PBE0-D3(BJ)//ωB97X-D3(BJ) predicts that gaseous Mo(CNMe) (name: (methyl isocyanide)molybdenum) (remark: a ground state's spin is unsure) has an E_el(septet) − E_el(quintet) of 0.32 eV.